Simulation summary

* reaction CH3C(CH2)CH2* + O* → tmm* + OH* on Mo(111), tmm: trimethylenemethane: r2SCAN+rVV10//rev-vdW-DF2 (remark: not checked against measurements) ΔE_rxn (species adsorbed separately) 0.14 eV
* the reaction CHCH(C)O* → CHCHO* + C* on Rh(211): RPBE//rev-vdW-DF2 (remark: not checked against measurements) ΔE_rxn (species adsorbed separately) -1.12 eV
* surface reaction cyclo[CH2CHCHCHCHCH](ads) → C6H6(ads) + H(ads) on Ru(10-15): rev-vdW-DF2 (remark: not checked against measurements) ΔE_rxn (species adsorbed separately) -0.55 eV
* the reaction CH2NH* → CHNH* + H* on Al-terminated γ-TiAl(110): r2SCAN+rVV10//rev-vdW-DF2 (remark: not checked against measurements; the slab's lower magnetic state isn't used) ΔE_rxn (species adsorbed separately) -0.41 eV
* step in which adsorbed AlH(CH3)2I and adsorbed TaI4 react to give adsorbed Al(CH3)2I and adsorbed TaHI4 on Al-terminated Al3Ta(110): optB88-vdW//rev-vdW-DF2 (remark: this method puts whole depositions too far uphill) ΔE_rxn (species adsorbed separately) 0.00 eV
* loss of a C atom from CH2C* to the N/Ti-terminated TiN(100) surface, leaving CH2* + C*: optB88-vdW//rev-vdW-DF2 (remark: not checked against measurements) ΔE_rxn (species adsorbed separately) 1.85 eV
* bare Co(0001), reaction Ru(EtCp)2 → Ru(EtCp)* + EtCp* (Ru(EtCp)2 = bis(ethylcyclopentadienyl)ruthenium) at a full inhibitor layer of aniline (bound by aniline → C6H6N* + ½ H2; 2.0 per nm²), less one molecule per cell,, 1.47 nm² cell: optB88-vdW//r2SCAN+rVV10 (remark: not checked against measurements) reaction energy to the adsorbed products, relative to the separated reactants -1.68 eV
* methyl-terminated OSG (SiCOH) with Me/Si ≈ 0.67 (Si27C18O45H54 cell), reaction Si-O + H2 → Si-H + H-O of one molecule with one Si-O bond, site selected as typical, Si–O distance 1.64 Å, first shell of 3 O and 1 C for the attacked Si and 2 Si for the leaving O, Si–O–Si = 134°: r2SCAN on r2SCAN+rVV10 geometries (remark: the same calculation in r2SCAN+rVV10 missed its lab check on reaction energies; the glass is a bond-switching model) overall reaction energy from the free gas molecule and guest-free glass to the product (negative if downhill) 1.27 eV
* amorphous SiO2 with 4.1 OH/nm², reaction O-H* + Hf(MeCp)2Me2 → O-Hf(MeCp)2Me* + CH4 (Hf(MeCp)2Me2 = dimethylbis(methylcyclopentadienyl)hafnium), 1.45 nm² surface unit cell: rev-vdW-DF2//r2SCAN+rVV10 (remark: not checked against measurements; one patch of a glass that a learned potential made; the slab has a lower form) reaction energy to the adsorbed products, relative to the separated reactants -2.61 eV, reaction energy including product desorption, relative to the separated reactants -2.45 eV, desorption energy of the gaseous by-product 0.15 eV
* SiI2OCH3_ads → SiIOCH3_ads + I_ads on silicon-terminated NbSi2(10-12): r2SCAN+rVV10//rev-vdW-DF2 (remark: not checked against measurements; the surface itself rearranges) ΔE_rxn (species adsorbed separately) -0.47 eV
* AlH2F* dissociation to AlHF* + H* on the RhAl(110) surface exposing both Al and Rh: RPBE//rev-vdW-DF2 (remark: this method puts whole depositions too far uphill; a bond is so stretched that an adsorbate may be little more than its pieces) ΔE_rxn (species adsorbed separately) -0.14 eV
* the reaction CH2NH* → CH2N* + H* on Si/Ti-terminated C54-TiSi2(131) (axes a < b < c): r2SCAN+rVV10//rev-vdW-DF2 (remark: not checked against measurements) ΔE_rxn (species adsorbed separately) -0.19 eV